Computed values

We ran r2SCAN+rVV10 on Ba₄SbI₅ (Immm) and found that its formation energy is -1.9 eV/atom.